Calculated properties

1. BrI₄Li₅ (No. 139): r²SCAN (remark: doubtful) hole mass (harmonic mean over directions) 0.999 m_e
2. BrC₂NO (No. 2): r²SCAN+D3(BJ) (remark: doubtful) hole mass (harmonic mean over directions) 2.900 m_e
3. AlGaInN₃ (No. 8): GGA-PBEsol (remark: doubtful) hole mass (harmonic mean over directions) 0.393 m_e
4. Br₂I₄InNa₂Sc (No. 2): GGA-PBEsol (remark: doubtful) hole mass (harmonic mean over directions) 1.185 m_e
5. Ge₂H₆NaRb (No. 6): r²SCAN hole mass (harmonic mean over directions) 1.069 m_e
6. Cs2RbKH4 (P4/mmm): GGA-PBEsol hole mass (harmonic mean over directions) 0.627 m_e, shear modulus (Hill average) 8.25 GPa, Young's modulus (Hill average) 19.97 GPa, highest zone-centre vibration of the computed cell 598.3 cm⁻¹, Poisson's ratio (Hill average) 0.210, longitudinal speed of sound in a polycrystal 2.768 km/s
7. Mg2Cd3HgSe6 (P3m1): GGA-PBEsol hole mass (harmonic mean over directions) 0.178 m_e, shear modulus (Hill average) 14.96 GPa, Young's modulus (Hill average) 40.81 GPa, elastic constant C11 75.83 GPa, elastic constant C12 40.74 GPa
8. RbZnP (P63/mmc): LDA hole mass (harmonic mean over directions) 0.183 m_e, shear modulus (Hill average) 30.38 GPa, Young's modulus (Hill average) 74.40 GPa, elastic constant C11 122.6 GPa, elastic constant C12 35.76 GPa
9. Hf₂PtS₈Sn (No. 12): HSE (remark: doubtful) hole mass (harmonic mean over directions) 0.682 m_e
10. rock-salt BaTe (Fm-3m), at 1 GPa: GGA-PBEsol hole mass (harmonic mean over directions) 0.338 m_e
11. LiNbOsSn (No. 216): mBEEF hole mass (harmonic mean over directions) 0.472 m_e
12. Cs₂InP (No. 38): GGA-PBEsol (remark: doubtful: the gap is so narrow that the bands may be inverted) hole mass (harmonic mean over directions) 1.036 m_e
13. As₂B₅P₃ (No. 160): r²SCAN hole mass (harmonic mean over directions) 0.260 m_e
14. Cs2NaTa3O9 (P-3m1): GGA-PBEsol (remark: doubtful) hole mass (harmonic mean over directions) 0.855 m_e
15. RbKCdTe2 (I-4m2): r²SCAN hole mass (harmonic mean over directions) 0.704 m_e
16. I₆LiNaSn₂ (No. 146): r²SCAN hole mass (harmonic mean over directions) 0.404 m_e, shear modulus (Hill average) 5.09 GPa, Young's modulus (Hill average) 13.09 GPa, elastic constant C11 15.57 GPa, elastic constant C12 7.49 GPa
17. Al₂CaMg₂Se₆ (No. 1): optB86b-vdW hole mass (harmonic mean over directions) 1.492 m_e
18. AgAlCd₂S₄ (No. 121): r²SCAN+D4 (remark: doubtful) hole mass (harmonic mean over directions) 1.315 m_e
19. Sc2InYN4 (C2/m): r²SCAN hole mass (harmonic mean over directions) 0.601 m_e
20. AsGaIn₄P₄ (No. 119): r²SCAN+D3(BJ)-ATM hole mass (harmonic mean over directions) 0.162 m_e
21. Sc2Hf2O7 (C2/m): TM hole mass (harmonic mean over directions) 1.912 m_e
22. GaInLi₂Se₂Te₂ (No. 5): r²SCAN hole mass (harmonic mean over directions) 0.439 m_e
23. CdO₈Sn₂Zn₃ (No. 166): BLYP (remark: doubtful) hole mass (harmonic mean over directions) 1.633 m_e
24. Y4TeSe3At4 (Cm): rev-vdW-DF2 hole mass (harmonic mean over directions) 0.487 m_e
25. BiI₆Na₂Tl (No. 146): r²SCAN hole mass (harmonic mean over directions) 0.638 m_e
26. ZnHgTi2O6 (R3): r²SCAN hole mass (harmonic mean over directions) 1.496 m_e, highest zone-centre vibration of the computed cell 692.9 cm⁻¹
27. Cu₃S₅SeY₃ (No. 157): optB88-vdW hole mass (harmonic mean over directions) 0.320 m_e
28. HfLiPbRh (No. 216): r²SCAN hole mass (harmonic mean over directions) 0.482 m_e
29. K₂PtTe₂ (No. 36): LDA (remark: doubtful) hole mass (harmonic mean over directions) 1.661 m_e
30. Ca₂S₃Sr (No. 164): GGA-PBEsol hole mass (harmonic mean over directions) 0.478 m_e, shear modulus (Hill average) 38.79 GPa, Young's modulus (Hill average) 95.29 GPa, elastic constant C11 106.7 GPa, elastic constant C12 30.26 GPa
31. Cl₄PbSr (No. 123): rSCAN hole mass (harmonic mean over directions) 1.333 m_e
32. Cs₄SSe (No. 166): GGA-PBEsol hole mass (harmonic mean over directions) 1.926 m_e, shear modulus (Hill average) 5.75 GPa, Young's modulus (Hill average) 15.26 GPa, elastic constant C11 21.75 GPa, elastic constant C12 10.64 GPa